Calculated properties

- EtSH adsorbed on fluorinated MgO(111), with 13.1 bridging F per nm², molecularly adsorbed at 1.09 per nm²: r2SCAN+rVV10 nearest nonbonded approach of adsorbate H to surface Mg 3.42 Å
- free-standing (010) slab of polar orthorhombic (Pca21) ZrO₂ with 6 cation layers, polar axis along c, clean surfaces: r2SCAN+rVV10 (remark: not checked against measurements; it may have no barrier to the lower form; only metastable) E_surf (mean of both faces) 2.1 J/m^2, E − E(bulk monoclinic P21/c) 618.5 meV per cation, excess energy over the most stable geometry identified for the same slab 76 meV per cation, vacuum-level difference ΔE_vac between the two sides (absolute value) 0.00 eV
- Ti(0001) clean surface, reaction ZnEt2 → ZnEt* + Et* (dissociative adsorption), surface supercell of 1.19 nm²: r2SCAN+rVV10 (remark: this method missed its lab check on barriers; r2SCAN+rVV10's magnetism here may be an artefact) E_TS relative to separated reactants -1.33 eV, ΔE‡_rev 1.36 eV
- non-crystalline In-Zn oxide of metal composition In:Zn = 5:1, O atom (bonded to 3 In and 1 Zn; 3.14 Å from the defect) at interstitial H (charge +1; as a hydroxyl; nearest metals Zn at 2.4 Å, In at 2.6 Å, In at 2.7 Å, In at 2.8 Å and Zn at 2.8 Å): LAK on r2SCAN geometries (remark: such values missed their lab check; a learned potential made the glass) NQCC C_Q for ¹⁷O 2.24 MHz
- Al₅Y₃O₁₂ garnet, Ce incorporated on the Al sublattice, at the 16a Wyckoff position with 6 O nearest neighbours, average distance 1.92 Å: G0W0@r2SCAN + r2SCAN relaxation energies (remark: less sure for a partly filled d or f shell; the host's gap may be too narrow; not converged with the cell's size; not checked against measurements) ε(+/0) − E_v 4.21 eV
- Co replacing Cu at the coincident-site interface formed by Al-terminated θ-CuAl₂(001) and O-terminated α-quartz SiO₂(0001), area per solute 1.08 nm², supercell with 3:5 surface cells, rotation angle 15°, in-plane strains in SiO₂ of 3.5% and -0.4%: DFT (PBEsol) (remark: not checked against measurements; an idealized interface, with no sites tried inside the SiO2; the partner has distorted) segregation energy at the most stable site, relative to a substitutional site in bulk CuAl₂ (negative = favorable segregation) -0.41 eV
- amorphous In-Ga-Zn-O (In:Ga:Zn = 2:3:1), O atom (neighbours Ga at 2.02 Å (which has 5 O), In at 2.11 Å (4 O), In at 2.14 Å (5 O); 2.54 Å from the defect) at an O vacancy (charge 0; the missing O was bonded to 2 In and 2 Ga; nearest metals Ga at 1.6 Å, In at 2.0 Å, In at 2.2 Å, Ga at 2.2 Å and Zn at 3.5 Å), 1 eV broadening applied, energy calibrant: measured ZnO peak: r2SCAN with half a core hole (remark: not checked against measurements; a learned potential made the glass) O K-edge XAS peak cross-section (1st of 3 peaks) 1.01 Mb, σ_peak (O K-edge, 2nd of 3 peaks) 0.78 Mb, σ_peak (O K-edge XAS, peak 3 of 3) 0.46 Mb
- clean GaN(101̄0) with adsorbed SiH₂I₂, molecularly adsorbed at 1.01 per nm²: rev-vdW-DF2//r2SCAN+rVV10 (remark: not checked against measurements; at best metastable, as a reacted form is lower in r2SCAN+rVV10) adsorption energy, defined as E(adsorbate/surface) − E(surface) − E(free adsorbate) -0.89 eV
- Co (P63/mmc), free-standing 1.1 nm thick (11-20) film, 9 atomic layers: r2SCAN on rescaled PBEsol geometries (remark: a lower magnetic state may have been missed) g(E_F), electronic density of states per atom at the Fermi level 0.814 states/(eV atom)
- Si(111), with one F on each top Si atom, etch step (*Si)3Si• + PF5(g) → (*Si)3SiF + PF4(g) (the dangling bond taking F from PF5), 1.15 nm² cell: transition-state theory on HSE06-D3(BJ)//r2SCAN+rVV10 with a ωB97M-V cluster correction (remark: r2SCAN+rVV10 missed its lab check on barriers; a structure isn't fully relaxed; semilocal DFT tends to lower or remove radicals' barriers) log10 of the rate per empty site in s⁻¹ for gas-phase reactant at 1 Torr crossing the barrier at 25 °C -13.4, log10 of the rate per empty site in s⁻¹ for gas-phase reactant at 1 Torr crossing the barrier at 250 °C -7.0, log10 of the rate per empty site in s⁻¹ for gas-phase reactant at 1 Torr crossing the barrier at 600 °C -3.4
- shorted capacitor of wurtzite Al₀.₆₇Sc₀.₃₃N (0001) on W(110) and under Al(111), 8 cation planes thick, ordered alloy with zigzag chains of the rarer cation, bcc W and fcc Al strained to fit the film, abrupt single-domain model, polarized away from the top interface, planes counted from the interface that the polarization points away from: r2SCAN+rVV10 (remark: not checked against measurements; an electrode reconstructed) polar cation–anion offset (out of plane, cation plane no. 1) 0.50 Å, polar cation–anion offset (out of plane, cation plane no. 2) 0.53 Å, polar cation–anion offset (out of plane, cation plane no. 3) 0.53 Å, polar cation–anion offset (out of plane, cation plane no. 4) 0.52 Å, polar cation–anion offset (out of plane, cation plane no. 5) 0.52 Å, polar cation–anion offset (out of plane, cation plane no. 6) 0.52 Å
- GaAs, Pb incorporated on the Ga sublattice, in the q = +1 charge state: r2SCAN + T-matrix (remark: not checked against measurements; the defect's scattering is probably a little low; a charged defect's resonance can depend on the cell's size) first (lowest) phonon-scattering resonance frequency, from phase shifts, whether sharp or broad 1.6 THz
- wurtzite AlN (P63mc), Si on Al's site next to a vacancy of Al, net spin 1 μB at charge -1 and 0 μB at charge -2, in a metastable form at charge -1: DD-r2SCAN (remark: such values missed their lab check) E_em for electron capture at q = -1 (vertical, if radiative) 2.77 eV, vertical electron photoionization energy of the defect in charge state -2 4.50 eV, vertical emission energy for radiative capture of a hole by the defect in charge state -2 2.15 eV, vertical valence-band-to-defect transition energy, initial charge -1 3.87 eV
- ZrHfO₄ (Pc, #7), W-Sr pair (W_Hf–Sr_Hf), ordered alloy, lowest-energy configuration for each charge state: DFT (r2SCAN) (remark: not checked against measurements) lowest eigenvalue of the elastic dipole tensor in charge state 0 (positive for lattice expansion) 9.2 eV, median of the three elastic dipole tensor eigenvalues for the defect with charge 0 (positive when the crystal tends to expand) 13.3 eV, largest principal value of the elastic dipole tensor in charge state 0 (positive for lattice expansion) 16.2 eV
- Al₂O₃ on the As-terminated In₀.₅Ga₀.₅As(001) surface, added O atom (bonded to 1 As at 1.79 Å and 1 In at 2.08 Å with an angle of 125°; 1.5 Å into the In0.5Ga0.5As from the interface) at an As dangling bond (backed by one As, one Ga and one In) with O in place of the As (charge 0; 1.5 Å into the In0.5Ga0.5As from the interface) in a stack: HSE06 ΔSCF (remark: atoms' shifts narrowly missed their lab check; one small model of the interface; the alloy is an ordered stand-in; includes this model's interface dipole) ΔE_B(O 1s) referenced to the average line position inside the a-Al₂O₃ layer without the defect -3.12 eV
- non-crystalline In-Zn oxide of metal composition In:Zn = 2:1, In atom (bonded to 5 O at 2.09 to 2.31 Å), defect-free, melt-quenched sample 8: HSE06 on r2SCAN geometries (remark: such values missed their lab check, which had only other elements; a learned potential made the glass) ¹¹⁵In quadrupolar coupling constant C_Q 226 MHz